Relaxed structures from a DFT study of these cases:
- B on C's site with added H near the interface of SiO2 on 4H-SiC(11-20)
- B on C's site near the interface of SiO2 on 4H-SiC(11-20)

They can include metastable forms and reference structures, such as a clean host or a free molecule. Learned potentials proposed many of the starting structures, and made any amorphous part.

A periodic cell (BC79H4O57Si106, charge +1, net moment 2 μB), relaxed in r2SCAN:
247
Lattice="10.6618 0 0 0 10.0772 0 0.455 0.5969 26.1351" pbc="T T T"
C 8.117 2.129 0.509
Si 2.823 0.173 0.599
C 2.84 2.093 0.575
C 4.572 7.094 0.637
Si 6.363 7.641 0.647
C 6.436 9.537 0.617
Si 8.138 0.23 0.702
Si 4.589 5.203 0.691
C 10.071 7.237 0.73
C 1.105 9.529 0.738
Si 1.038 2.652 0.76
Si 6.346 2.744 0.75
C 0.954 4.548 0.763
C 6.356 4.616 0.797
Si 9.942 5.37 0.762
Si 1.195 7.686 0.87
Si 5.471 0.169 2.149
Si 9.042 2.749 2.116
Si 0.149 0.192 2.204
C 5.483 2.058 2.244
Si 3.719 2.688 2.165
C 3.708 4.572 2.221
C 7.294 7.127 2.207
Si 3.743 7.731 2.226
Si 9.07 7.791 2.216
C 3.699 9.635 2.173
C 9.039 9.677 2.215
C 0.141 2.076 2.256
C 9.05 4.639 2.251
Si 1.936 5.182 2.268
Si 7.272 5.244 2.285
C 2.007 7.052 2.356
Si 2.827 0.189 3.718
Si 8.155 0.217 3.738
C 2.82 2.081 3.725
C 8.159 2.109 3.707
Si 6.407 7.753 3.743
C 1.056 9.63 3.746
C 6.386 9.637 3.71
Si 1.039 2.702 3.778
Si 6.378 2.704 3.761
C 1.044 4.583 3.805
C 6.376 4.593 3.797
Si 4.605 5.22 3.758
Si 9.937 5.234 3.784
C 4.639 7.12 3.756
C 9.943 7.135 3.769
Si 1.063 7.741 3.803
Si 0.164 0.191 5.284
Si 5.497 0.19 5.257
C 0.159 2.082 5.316
C 5.494 2.083 5.3
Si 3.716 2.708 5.269
Si 9.047 2.716 5.271
C 3.718 4.598 5.304
C 9.049 4.602 5.317
Si 1.943 5.226 5.32
Si 7.273 5.23 5.313
C 1.953 7.122 5.335
C 7.285 7.126 5.294
Si 3.73 7.748 5.281
Si 9.055 7.757 5.294
C 3.721 9.636 5.26
C 9.047 9.647 5.281
Si 2.835 0.195 6.789
Si 8.165 0.197 6.813
C 2.83 2.089 6.818
C 8.16 2.09 6.824
Si 1.051 2.711 6.845
Si 6.384 2.711 6.831
Si 4.613 5.231 6.835
Si 9.942 5.232 6.843
C 4.62 7.125 6.825
C 9.948 7.128 6.839
Si 1.061 7.753 6.849
Si 6.396 7.753 6.819
C 1.058 9.641 6.831
C 6.391 9.639 6.805
C 1.056 4.6 6.864
C 6.386 4.6 6.854
Si 5.506 0.196 8.335
Si 3.72 2.721 8.349
Si 3.727 7.756 8.339
C 3.728 9.644 8.321
Si 0.167 0.198 8.364
C 0.163 2.091 8.397
C 5.496 2.09 8.378
Si 9.049 2.713 8.366
C 3.725 4.606 8.387
C 9.054 4.602 8.383
Si 1.947 5.231 8.393
Si 7.28 5.232 8.377
C 1.955 7.128 8.398
C 7.286 7.126 8.367
Si 9.061 7.755 8.363
C 9.058 9.641 8.356
Si 2.827 0.226 9.822
C 2.824 2.115 9.885
C 8.162 2.088 9.915
Si 1.045 2.718 9.94
Si 6.387 2.713 9.914
C 1.06 4.605 9.945
C 6.392 4.602 9.928
Si 4.619 5.226 9.922
Si 9.944 5.23 9.913
C 4.631 7.117 9.892
C 9.956 7.125 9.909
Si 1.061 7.762 9.918
Si 6.408 7.757 9.892
C 1.067 9.649 9.907
C 6.404 9.641 9.877
Si 8.184 10.271 9.889
Si 3.676 7.819 11.304
C 3.72 9.684 11.312
Si 3.709 2.685 11.438
C 7.306 7.118 11.435
Si 9.105 7.753 11.448
C 9.093 9.639 11.42
Si 5.514 10.285 11.39
C 5.488 2.095 11.461
C 10.819 2.089 11.514
Si 9.047 2.713 11.451
C 3.729 4.614 11.491
C 9.061 4.598 11.455
Si 1.95 5.227 11.488
Si 7.281 5.223 11.46
C 1.953 7.124 11.489
Si 10.86 10.266 11.464
C 2.787 1.982 12.917
Si 6.528 7.831 12.949
C 6.476 9.699 12.896
Si 2.854 10.152 12.905
Si 8.211 10.272 12.941
C 8.132 2.087 12.989
Si 6.352 2.683 13.03
C 6.373 4.613 13.03
Si 9.977 5.225 12.977
C 9.987 7.11 12.994
C 1.07 9.605 13.028
Si 1.061 2.704 13.075
C 1.114 4.611 13.058
Si 4.57 5.124 13.093
Si 1.115 7.733 13.089
B 4.506 7.783 13.15
C 4.032 9.112 13.992
C 9.047 9.556 14.442
C 5.359 1.969 14.542
Si 3.586 2.534 14.451
Si 9.014 2.729 14.459
C 9.053 4.607 14.487
Si 7.304 5.286 14.516
C 7.294 7.151 14.51
Si 9.061 7.699 14.506
Si 5.539 10.136 14.451
Si 10.766 10.201 14.543
C 10.76 2.021 14.615
C 3.725 4.45 14.637
Si 1.99 5.292 14.642
C 1.973 7.16 14.708
Si 3.54 8.022 15.325
H 8.546 9.948 15.336
H 2.89 1.992 15.639
O 0.952 4.941 15.843
O 9.753 6.913 15.824
O 6.21 9.432 15.779
O 5.483 2.611 15.864
O 6.445 4.952 15.865
Si 10.024 5.277 15.941
O 4.837 7.194 15.891
O 0.553 9.466 15.934
O 8.469 2.317 15.965
O 0.352 2.385 16.034
Si 5.008 4.211 16.028
Si 6.363 7.797 16.005
Si 1.365 8.107 16.288
O 2.86 8.732 16.608
Si 9.688 2.766 16.976
O 9.581 4.394 17.233
O 4.329 4.527 17.436
O 7.081 7.477 17.417
O 0.994 7.269 17.616
O 9.685 2.032 18.377
Si 7.083 8.088 18.942
Si 4.435 4.265 19.028
O 5.628 8.798 19.024
Si 1.418 7.687 19.137
O 8.423 9.003 19.057
O 3.006 7.971 19.223
O 3.932 2.782 19.335
O 5.99 4.398 19.424
O 0.459 8.951 19.453
O 3.658 10.374 19.564
O 3.535 5.32 19.83
Si 4.203 8.895 19.788
Si 9.259 2.144 19.938
O 7.706 2.522 20.059
Si 9.666 9.266 20.087
O 1.176 6.455 20.157
O 7.204 7.07 20.18
Si 3.246 1.662 20.25
O 1.65 1.896 20.278
O 9.555 0.71 20.577
Si 6.803 3.713 20.649
O 10.144 3.206 20.765
Si 2.365 5.638 20.909
O 4.449 8.552 21.348
Si 0.951 2.885 21.351
O 7.704 4.839 21.351
O 9.592 8.393 21.423
O 1.758 4.274 21.486
Si 7.159 6.327 21.621
O 5.755 3.199 21.738
O 3.689 1.684 21.802
O 3.006 6.486 22.129
O 5.631 6.333 22.158
Si 4.371 7.32 22.392
Si 4.961 2.158 22.66
O 0.973 2.204 22.83
O 8.074 6.951 22.801
Si 8.93 8.318 22.88
O 5.88 0.891 22.99
O 7.939 9.539 23.196
Si 7.168 0.665 23.935
O 8.062 2.024 23.914
O 4.429 7.911 23.89
O 4.518 2.876 24.024
O 10.047 3.761 24.04
O 10.124 8.265 23.976
Si 0.853 3.098 24.172
O 2.216 3.994 24.335
O 7.602 4.565 24.425
Si 8.644 3.3 24.727
Si 3.642 3.666 25.107
Si 3.981 8.366 25.36
Si 10.319 8.991 25.399
O 6.47 10.506 25.403
O 4.329 5.097 25.51
Si 7.79 5.807 25.483
O 7.476 7.434 25.459
O 0.991 9.961 25.511
O 3.885 10.004 25.459
O 9.171 10.131 25.52
O 0.755 2.45 25.657
H 6.024 2.906 25.725
O 9.4 5.664 25.661
O 2.496 7.751 25.691
H 1.936 5.537 26.026

A periodic cell (BC79H4O57Si106, charge +3), relaxed in r2SCAN:
247
Lattice="10.6618 0 0 0 10.0772 0 0.455 0.5969 26.1351" pbc="T T T"
C 8.123 2.116 0.509
Si 2.828 0.163 0.599
C 2.848 2.081 0.577
C 4.578 7.082 0.64
Si 6.369 7.63 0.641
C 6.441 9.525 0.613
Si 8.144 0.219 0.695
Si 6.354 2.732 0.745
Si 4.596 5.191 0.687
C 10.077 7.224 0.727
C 1.111 9.515 0.738
Si 1.047 2.639 0.758
C 0.962 4.535 0.765
C 6.362 4.603 0.795
Si 9.949 5.357 0.754
Si 1.2 7.673 0.865
Si 5.478 0.157 2.143
Si 9.05 2.736 2.106
Si 0.155 0.179 2.199
C 5.491 2.044 2.247
Si 3.728 2.675 2.16
C 3.715 4.558 2.224
C 7.301 7.115 2.208
Si 3.749 7.719 2.222
Si 9.077 7.778 2.207
C 3.705 9.622 2.182
C 9.045 9.664 2.217
C 0.149 2.063 2.26
C 9.057 4.626 2.251
Si 1.943 5.17 2.262
Si 7.28 5.231 2.276
C 2.014 7.04 2.359
Si 2.835 0.175 3.718
Si 8.163 0.204 3.731
C 2.829 2.067 3.733
C 8.169 2.096 3.711
Si 6.414 7.74 3.735
C 6.394 9.623 3.714
Si 1.048 2.689 3.773
Si 6.388 2.691 3.753
C 1.052 4.569 3.809
C 6.384 4.58 3.798
Si 4.614 5.206 3.751
Si 9.946 5.22 3.775
C 4.647 7.106 3.762
C 9.951 7.121 3.771
Si 1.07 7.727 3.797
C 1.064 9.616 3.753
Si 5.506 0.177 5.248
Si 0.173 0.178 5.28
C 0.168 2.067 5.324
C 5.503 2.068 5.305
Si 3.725 2.692 5.263
Si 9.058 2.703 5.261
C 3.726 4.581 5.31
C 9.058 4.588 5.32
Si 1.952 5.211 5.312
Si 7.283 5.217 5.301
C 1.963 7.107 5.342
C 7.294 7.112 5.296
Si 3.737 7.732 5.276
Si 9.064 7.742 5.285
C 3.732 9.62 5.28
C 9.057 9.632 5.287
Si 2.84 0.18 6.795
Si 8.179 0.184 6.806
C 2.839 2.071 6.831
C 8.171 2.076 6.831
Si 1.06 2.697 6.839
Si 6.397 2.698 6.818
Si 4.622 5.212 6.824
Si 9.954 5.218 6.832
C 4.632 7.107 6.836
C 9.96 7.113 6.845
Si 1.07 7.736 6.843
Si 6.407 7.738 6.806
C 1.069 9.624 6.846
C 6.402 9.624 6.812
C 1.066 4.584 6.87
C 6.395 4.586 6.856
Si 3.73 2.697 8.345
Si 3.731 7.734 8.33
Si 5.515 10.263 8.317
C 0.175 2.075 8.41
C 5.504 2.075 8.385
Si 9.061 2.701 8.356
C 3.731 4.583 8.396
C 9.067 4.588 8.389
Si 1.953 5.213 8.387
Si 7.296 5.22 8.359
C 1.966 7.111 8.411
C 7.304 7.115 8.366
Si 9.082 7.739 8.357
C 3.74 9.621 8.363
C 9.075 9.626 8.369
Si 0.185 10.262 8.364
Si 2.837 10.261 9.845
C 2.836 2.068 9.913
C 8.165 2.077 9.92
Si 1.043 2.699 9.945
Si 6.403 2.716 9.889
C 6.402 4.592 9.925
Si 4.636 5.202 9.901
Si 9.954 5.211 9.91
C 4.655 7.099 9.899
C 9.975 7.109 9.926
Si 1.082 7.741 9.924
Si 6.427 7.74 9.866
C 6.413 9.629 9.875
Si 8.197 10.264 9.876
C 1.073 4.588 9.957
C 1.083 9.629 9.951
Si 5.558 0.282 11.319
Si 3.712 7.742 11.304
Si 3.694 2.667 11.436
Si 9.042 2.701 11.45
Si 7.293 5.207 11.438
C 7.306 7.108 11.42
Si 9.115 7.741 11.447
C 9.058 9.626 11.437
C 5.488 2.113 11.475
C 10.812 2.086 11.528
C 3.73 4.6 11.483
C 9.062 4.587 11.463
Si 1.94 5.211 11.496
C 2.001 7.114 11.53
C 3.782 9.626 11.469
Si 10.834 10.268 11.479
B 4.713 8.92 12.822
C 2.77 2.05 12.939
Si 6.521 7.763 12.919
C 6.323 9.658 12.933
C 8.113 2.049 12.999
Si 6.372 2.677 13.046
C 6.391 4.606 13.026
Si 9.966 5.229 12.984
C 9.988 7.116 12.998
C 1.033 9.62 13.039
Si 8.17 10.237 12.951
Si 2.755 10.272 12.989
Si 1.028 2.732 13.088
C 1.104 4.627 13.066
Si 4.586 4.848 13.071
Si 1.114 7.746 13.096
C 3.972 9.437 14.099
Si 3.58 2.553 14.497
Si 9 2.722 14.478
C 9.04 4.604 14.488
Si 7.303 5.29 14.531
C 7.26 7.157 14.478
Si 9.046 7.694 14.504
C 8.996 9.55 14.454
C 10.748 2.027 14.623
C 5.388 2.062 14.595
C 3.73 4.483 14.649
Si 1.985 5.333 14.631
Si 10.724 10.208 14.559
Si 5.519 10.27 14.61
C 2.005 7.201 14.671
Si 3.535 8.111 15.244
H 8.509 9.934 15.359
H 2.889 2.028 15.691
O 4.834 7.239 15.694
O 0.948 4.987 15.826
O 9.7 6.908 15.821
O 6.23 9.459 15.822
O 5.501 2.698 15.901
O 6.436 5.02 15.879
O 0.531 9.455 15.924
O 8.463 2.312 15.978
O 0.345 2.407 16.026
Si 10.013 5.283 15.954
Si 6.348 7.806 15.999
Si 5.003 4.284 16.08
Si 1.397 8.133 16.304
O 2.889 8.77 16.571
Si 9.686 2.765 17.001
O 9.578 4.395 17.235
O 7.027 7.446 17.402
O 4.291 4.608 17.453
O 1.014 7.265 17.592
O 9.703 2.022 18.384
Si 7.046 8.07 18.948
O 5.593 8.78 18.991
O 8.393 8.974 19.026
Si 4.407 4.285 19.056
Si 1.398 7.682 19.143
O 2.978 7.994 19.203
O 3.883 2.8 19.297
O 5.972 4.391 19.404
O 0.413 8.932 19.416
O 3.667 10.388 19.551
Si 4.183 8.901 19.788
O 3.524 5.341 19.862
Si 9.246 2.128 19.95
O 7.698 2.53 20.012
Si 9.627 9.239 20.076
Si 3.233 1.67 20.242
O 1.158 6.447 20.15
O 7.166 7.057 20.178
O 1.634 1.887 20.276
O 9.509 0.681 20.564
Si 6.795 3.708 20.631
O 10.127 3.179 20.785
Si 2.338 5.639 20.934
O 7.692 4.835 21.335
O 4.435 8.54 21.337
Si 0.942 2.869 21.362
O 9.564 8.363 21.407
O 1.736 4.267 21.488
Si 7.135 6.314 21.627
O 5.753 3.183 21.714
O 3.684 1.697 21.788
O 2.972 6.499 22.146
O 5.603 6.314 22.152
Si 4.354 7.313 22.394
Si 4.96 2.152 22.651
O 0.979 2.183 22.836
O 8.049 6.94 22.803
Si 8.918 8.302 22.877
O 5.872 0.881 22.984
O 7.935 9.529 23.192
Si 7.161 0.654 23.928
O 8.058 2.011 23.912
O 4.436 7.909 23.888
O 4.527 2.874 24.017
O 10.051 3.744 24.04
O 10.12 8.252 23.966
Si 0.856 3.079 24.177
O 2.218 3.978 24.341
O 7.603 4.551 24.423
Si 8.646 3.286 24.717
Si 3.648 3.656 25.101
Si 3.986 8.356 25.358
Si 10.325 8.977 25.388
O 6.472 10.494 25.403
O 4.331 5.086 25.513
Si 7.796 5.794 25.476
O 7.483 7.422 25.46
O 1 9.944 25.512
O 3.893 9.993 25.467
O 9.181 10.118 25.52
O 0.758 2.434 25.664
H 6.025 2.887 25.727
O 9.405 5.648 25.66
O 2.505 7.735 25.695
H 1.944 5.523 26.027

A periodic cell (BC79H4O57Si106, charge +2, net moment 1 μB), relaxed in r2SCAN:
247
Lattice="10.6618 0 0 0 10.0772 0 0.455 0.5969 26.1351" pbc="T T T"
C 8.123 2.112 0.512
Si 2.828 0.157 0.605
C 2.847 2.076 0.579
C 4.578 7.077 0.642
Si 6.369 7.625 0.647
C 6.441 9.521 0.617
Si 8.144 0.214 0.7
Si 4.595 5.186 0.692
C 10.077 7.219 0.73
C 1.111 9.51 0.742
Si 1.045 2.634 0.761
Si 6.353 2.727 0.75
C 0.961 4.53 0.768
C 6.362 4.598 0.799
Si 9.949 5.352 0.761
Si 1.201 7.667 0.871
Si 5.478 0.152 2.15
Si 9.05 2.731 2.114
Si 0.155 0.174 2.206
C 5.49 2.039 2.248
Si 3.727 2.67 2.166
C 3.715 4.553 2.227
C 7.301 7.11 2.211
Si 3.749 7.713 2.229
Si 9.077 7.773 2.214
C 3.705 9.617 2.185
C 9.045 9.659 2.219
C 0.149 2.058 2.261
C 9.057 4.621 2.254
Si 1.943 5.165 2.269
Si 7.279 5.226 2.284
C 2.014 7.034 2.362
Si 2.835 0.17 3.726
Si 8.163 0.199 3.738
C 2.828 2.061 3.734
C 8.168 2.091 3.712
Si 6.414 7.735 3.743
C 6.393 9.618 3.716
Si 1.047 2.683 3.779
Si 6.387 2.686 3.76
C 1.051 4.564 3.81
C 6.383 4.575 3.8
Si 4.612 5.201 3.758
Si 9.945 5.215 3.783
C 4.646 7.101 3.766
C 9.951 7.116 3.773
Si 1.071 7.722 3.806
C 1.064 9.611 3.756
Si 0.174 0.172 5.289
Si 5.505 0.172 5.257
C 0.167 2.062 5.324
C 5.502 2.064 5.306
Si 3.724 2.687 5.271
Si 9.056 2.697 5.269
C 3.725 4.576 5.31
C 9.057 4.584 5.322
Si 1.951 5.206 5.32
Si 7.282 5.211 5.309
C 1.962 7.101 5.346
C 7.293 7.107 5.298
Si 3.738 7.727 5.288
Si 9.065 7.737 5.294
C 3.731 9.615 5.282
C 9.056 9.627 5.289
Si 2.841 0.173 6.806
Si 8.179 0.179 6.814
C 2.838 2.065 6.83
C 8.17 2.071 6.831
Si 1.06 2.691 6.847
Si 6.394 2.694 6.826
Si 4.62 5.206 6.833
Si 9.952 5.212 6.84
C 4.63 7.102 6.843
C 9.96 7.109 6.847
Si 6.406 7.732 6.815
C 1.069 9.618 6.847
C 6.401 9.619 6.813
C 1.065 4.579 6.87
C 6.395 4.581 6.857
Si 1.071 7.73 6.855
Si 5.513 10.259 8.324
C 0.173 2.07 8.409
C 5.502 2.071 8.382
Si 3.725 2.691 8.354
Si 9.059 2.697 8.363
C 3.73 4.578 8.39
C 9.064 4.585 8.388
Si 1.953 5.206 8.395
Si 7.292 5.215 8.369
C 1.965 7.106 8.414
C 7.304 7.112 8.368
Si 3.733 7.727 8.352
Si 9.083 7.734 8.367
C 3.74 9.614 8.364
C 9.075 9.621 8.369
Si 0.186 10.255 8.375
C 2.833 2.056 9.907
C 8.164 2.074 9.916
Si 1.048 2.694 9.948
Si 6.398 2.715 9.897
C 6.4 4.59 9.923
Si 4.623 5.191 9.916
Si 9.953 5.207 9.915
C 4.654 7.092 9.911
C 9.975 7.105 9.929
Si 1.09 7.734 9.941
Si 6.422 7.734 9.874
C 6.411 9.626 9.874
Si 2.842 10.254 9.859
Si 8.194 10.261 9.88
C 1.07 4.585 9.953
C 1.082 9.622 9.951
Si 5.555 0.292 11.319
Si 3.694 2.688 11.433
C 7.297 7.105 11.42
Si 3.754 7.711 11.369
Si 9.104 7.738 11.45
C 9.056 9.623 11.434
C 5.487 2.116 11.467
C 10.809 2.083 11.523
Si 9.039 2.699 11.453
C 3.723 4.566 11.462
C 9.061 4.585 11.457
Si 1.958 5.202 11.494
Si 7.284 5.2 11.453
C 2.011 7.109 11.537
C 3.773 9.627 11.46
Si 10.832 10.265 11.48
B 4.726 8.952 12.803
C 2.769 2.051 12.928
Si 6.463 7.754 12.904
C 6.329 9.672 12.93
Si 8.159 10.241 12.946
C 8.108 2.048 12.991
Si 6.362 2.706 13.041
C 6.39 4.589 13.017
Si 9.969 5.226 12.978
C 9.984 7.114 12.993
C 1.033 9.619 13.037
Si 2.757 10.279 12.982
Si 1.034 2.733 13.083
C 1.103 4.626 13.062
Si 4.576 5.082 13.055
Si 1.114 7.743 13.093
C 3.976 9.443 14.09
C 8.992 9.55 14.445
Si 3.581 2.577 14.481
Si 8.993 2.723 14.463
C 9.034 4.606 14.48
Si 7.286 5.289 14.505
C 7.241 7.161 14.461
Si 9.029 7.695 14.489
C 10.742 2.028 14.615
C 5.387 2.072 14.586
C 3.717 4.473 14.639
Si 1.998 5.325 14.633
Si 10.719 10.209 14.551
Si 5.519 10.287 14.601
C 1.997 7.203 14.672
Si 3.533 8.116 15.229
H 8.503 9.933 15.35
H 2.9 1.986 15.654
O 4.824 7.251 15.716
O 0.939 4.999 15.822
O 9.682 6.912 15.815
O 6.228 9.467 15.815
O 5.503 2.71 15.895
O 6.425 5.033 15.865
Si 10.004 5.287 15.937
O 0.521 9.459 15.923
O 8.46 2.314 15.97
O 0.342 2.41 16.021
Si 4.987 4.294 16.046
Si 6.343 7.813 15.981
Si 1.393 8.135 16.282
O 2.881 8.777 16.558
Si 9.683 2.774 16.983
O 9.573 4.402 17.227
O 4.306 4.614 17.447
O 7.024 7.465 17.394
O 1.013 7.278 17.587
O 9.698 2.036 18.376
Si 7.057 8.08 18.932
Si 4.419 4.286 19.036
O 5.611 8.805 19.007
O 8.41 8.976 19.025
Si 1.412 7.688 19.126
O 2.996 7.986 19.198
O 3.909 2.796 19.294
O 5.978 4.397 19.413
O 0.436 8.941 19.426
O 3.653 10.386 19.554
Si 4.19 8.905 19.784
Si 9.251 2.135 19.938
O 3.529 5.327 19.86
O 7.7 2.529 20.026
O 1.169 6.454 20.139
Si 9.644 9.247 20.07
Si 3.24 1.678 20.235
O 7.174 7.064 20.167
O 1.643 1.908 20.271
O 9.524 0.69 20.556
Si 6.8 3.713 20.635
O 10.129 3.187 20.781
Si 2.345 5.644 20.923
O 7.698 4.842 21.334
O 4.434 8.55 21.339
Si 0.944 2.882 21.358
O 9.576 8.378 21.408
O 1.729 4.283 21.496
Si 7.141 6.324 21.613
O 5.767 3.191 21.731
O 3.692 1.702 21.782
O 5.611 6.327 22.145
O 2.98 6.502 22.138
Si 4.357 7.32 22.389
Si 4.965 2.154 22.652
O 0.981 2.19 22.831
O 8.055 6.948 22.792
Si 8.924 8.308 22.873
O 5.873 0.881 22.988
O 7.939 9.532 23.193
Si 7.162 0.654 23.932
O 8.059 2.011 23.917
O 4.433 7.907 23.888
O 4.525 2.869 24.021
O 10.052 3.742 24.043
O 10.121 8.252 23.968
Si 0.858 3.08 24.176
O 2.22 3.978 24.342
O 7.606 4.551 24.426
Si 8.647 3.284 24.724
Si 3.648 3.652 25.106
Si 3.986 8.351 25.362
Si 10.325 8.973 25.393
O 6.473 10.49 25.405
O 4.333 5.081 25.516
Si 7.796 5.79 25.483
O 7.483 7.418 25.462
O 0.999 9.941 25.514
O 3.893 9.989 25.469
O 9.18 10.114 25.523
O 0.76 2.431 25.662
H 6.027 2.886 25.729
O 9.405 5.645 25.664
O 2.504 7.732 25.697
H 1.943 5.519 26.03

A periodic cell (BC79H4O57Si106, charge +2, net moment 1 μB), relaxed in r2SCAN:
247
Lattice="10.6618 0 0 0 10.0772 0 0.455 0.5969 26.1351" pbc="T T T"
C 2.84 2.078 0.549
C 8.099 2.105 0.505
Si 2.817 0.159 0.596
C 4.564 7.079 0.638
Si 6.355 7.62 0.649
C 6.424 9.517 0.642
Si 8.123 0.211 0.71
Si 1.033 2.629 0.741
Si 6.332 2.724 0.749
C 0.944 4.525 0.746
Si 4.577 5.189 0.688
Si 9.932 5.347 0.748
C 10.065 7.217 0.723
C 1.101 9.51 0.736
C 6.343 4.595 0.793
Si 1.19 7.664 0.856
Si 9.033 2.722 2.103
Si 5.463 0.141 2.163
Si 0.141 0.167 2.196
C 0.134 2.05 2.239
C 5.473 2.029 2.242
Si 3.712 2.663 2.151
C 3.699 4.545 2.215
C 9.04 4.612 2.238
C 7.287 7.101 2.205
Si 3.733 7.708 2.221
Si 9.062 7.764 2.209
C 3.689 9.611 2.173
C 9.032 9.65 2.216
Si 1.926 5.155 2.25
Si 7.263 5.217 2.277
C 2 7.024 2.34
Si 2.817 0.159 3.713
Si 8.146 0.185 3.734
C 2.811 2.05 3.715
C 8.152 2.077 3.699
Si 4.597 5.189 3.748
C 4.631 7.088 3.75
Si 6.398 7.721 3.739
C 1.046 9.598 3.738
C 6.377 9.604 3.718
Si 1.03 2.671 3.761
Si 6.37 2.672 3.754
C 1.034 4.551 3.787
C 6.367 4.561 3.791
Si 9.928 5.201 3.769
C 9.934 7.102 3.759
Si 1.053 7.709 3.782
Si 0.154 0.155 5.27
Si 5.487 0.153 5.257
C 0.15 2.044 5.3
C 5.486 2.046 5.297
Si 3.709 2.671 5.256
Si 9.04 2.679 5.258
C 3.71 4.56 5.294
C 9.04 4.564 5.305
Si 1.936 5.189 5.295
Si 7.266 5.193 5.302
C 1.944 7.083 5.307
C 7.275 7.088 5.291
Si 3.719 7.711 5.268
Si 9.044 7.719 5.28
C 3.712 9.599 5.261
C 9.037 9.609 5.278
Si 8.153 0.155 6.804
C 2.824 2.047 6.812
C 8.153 2.047 6.817
Si 1.045 2.668 6.822
Si 6.378 2.668 6.823
C 1.049 4.554 6.837
C 6.38 4.557 6.847
Si 4.608 5.188 6.818
Si 9.937 5.189 6.822
C 4.611 7.082 6.816
C 9.937 7.085 6.825
Si 1.05 7.71 6.809
Si 6.383 7.711 6.811
C 1.048 9.598 6.819
C 6.379 9.597 6.809
Si 2.824 10.23 6.785
Si 3.719 2.672 8.337
C 1.941 7.078 8.339
Si 3.713 7.709 8.322
Si 9.04 7.706 8.341
C 3.717 9.595 8.331
Si 0.153 10.229 8.344
Si 5.497 10.224 8.337
C 0.157 2.041 8.376
C 5.494 2.042 8.379
Si 9.046 2.665 8.35
C 3.725 4.559 8.377
C 9.05 4.551 8.368
Si 1.943 5.182 8.351
Si 7.278 5.184 8.363
C 7.271 7.078 8.365
C 9.044 9.593 8.351
Si 1.028 7.706 9.829
Si 2.814 10.243 9.83
C 8.164 2.035 9.915
C 2.826 2.057 9.882
Si 1.043 2.657 9.907
Si 6.39 2.658 9.908
C 1.06 4.54 9.901
C 6.401 4.547 9.925
Si 4.633 5.178 9.898
Si 9.945 5.176 9.883
C 4.631 7.069 9.89
C 9.92 7.071 9.889
Si 6.402 7.705 9.891
C 1.049 9.594 9.893
C 6.393 9.588 9.888
Si 8.172 10.218 9.88
C 1.925 7.065 11.316
Si 3.645 7.77 11.271
C 3.71 9.623 11.347
Si 3.721 2.613 11.425
Si 9.056 2.653 11.442
C 9.078 4.543 11.444
Si 1.96 5.169 11.408
Si 7.298 5.166 11.447
Si 9.081 7.7 11.433
C 9.067 9.582 11.428
Si 5.502 10.216 11.405
Si 10.843 10.198 11.45
C 5.503 2.033 11.474
C 10.822 2.016 11.487
C 3.752 4.559 11.473
C 7.265 7.06 11.477
C 2.806 1.928 12.913
Si 10.017 5.176 12.935
Si 1.208 7.669 12.917
C 6.406 9.593 12.936
Si 2.855 10.113 12.944
Si 8.164 10.205 12.939
C 8.155 2.033 13.015
Si 1.08 2.632 13.011
Si 6.381 2.603 13.045
C 1.135 4.519 12.976
C 6.444 4.542 13.04
C 10.043 7.059 12.98
Si 6.38 7.721 12.998
C 1.081 9.536 13.037
Si 4.642 4.913 13.059
B 4.068 7.644 13.323
C 2.707 6.912 13.954
C 3.925 9.173 14.2
Si 2.203 5.198 14.384
Si 9.065 7.711 14.419
C 9.055 9.537 14.431
Si 3.633 2.417 14.452
Si 9.066 2.706 14.47
C 9.135 4.625 14.502
Si 7.341 5.248 14.548
Si 5.518 10.084 14.511
Si 10.776 10.173 14.543
C 5.414 1.9 14.564
C 10.809 1.998 14.577
C 3.825 4.294 14.599
C 7.304 7.11 14.565
H 8.533 9.892 15.329
Si 3.403 7.871 15.375
H 2.942 1.88 15.645
O 1.178 5.255 15.668
O 10.078 7.062 15.802
O 6.265 9.418 15.815
O 0.484 2.491 15.94
O 5.547 2.535 15.889
O 6.464 4.903 15.88
Si 10.236 5.274 15.862
O 8.592 2.361 16.015
Si 5.044 4.12 16.044
O 0.486 9.524 16.029
O 4.784 7.281 16.057
Si 6.349 7.791 16.073
O 2.256 7.81 16.493
Si 0.677 8.038 16.622
Si 9.858 2.803 16.967
O 9.871 4.451 17.2
O 4.308 4.512 17.401
O 7.124 7.468 17.453
O 0.401 7.488 18.08
O 9.859 2.071 18.367
Si 4.314 4.392 19.022
Si 7.064 8.107 18.975
O 5.55 8.711 19.008
O 8.369 9.087 19.063
O 2.821 8.214 19.162
O 3.846 2.913 19.375
Si 1.247 7.941 19.427
O 5.834 4.609 19.498
O 3.793 10.49 19.598
O 7.716 2.818 19.693
O 3.335 5.474 19.705
O 0.411 9.287 19.745
Si 4.142 8.944 19.787
Si 9.22 2.291 19.858
O 7.246 7.122 20.221
Si 9.513 9.45 20.185
Si 3.232 1.738 20.276
O 1.625 1.906 20.273
O 1.139 6.718 20.464
O 9.241 0.886 20.618
Si 6.767 3.801 20.55
O 10.127 3.287 20.73
Si 2.317 5.712 20.963
Si 0.92 2.916 21.328
O 7.686 4.851 21.337
O 4.332 8.517 21.326
O 1.72 4.31 21.435
O 9.429 8.522 21.467
O 5.86 3.049 21.619
Si 7.187 6.342 21.644
O 3.646 1.782 21.831
O 3.074 6.387 22.213
O 5.662 6.375 22.164
Si 4.379 7.316 22.416
Si 4.975 2.183 22.641
O 0.934 2.22 22.794
O 8.117 6.9 22.838
Si 8.868 8.324 22.949
O 5.797 0.872 23.039
O 7.814 9.472 23.301
O 8.016 1.996 23.914
O 4.452 7.938 23.892
Si 7.092 0.658 23.978
O 4.584 3.001 23.964
O 10.018 3.731 24.037
O 10.115 8.283 23.974
Si 0.832 3.082 24.16
O 2.208 3.962 24.308
O 7.58 4.54 24.424
Si 8.616 3.269 24.723
Si 3.643 3.674 25.079
Si 3.977 8.358 25.364
Si 10.312 8.986 25.407
O 4.297 5.111 25.51
Si 7.778 5.784 25.477
O 7.465 7.413 25.459
O 0.987 9.947 25.509
O 3.873 9.993 25.456
O 9.162 10.121 25.529
O 6.427 10.532 25.458
O 0.746 2.427 25.641
O 9.388 5.645 25.648
H 6 2.9 25.726
O 2.492 7.736 25.674
H 1.926 5.518 26.009
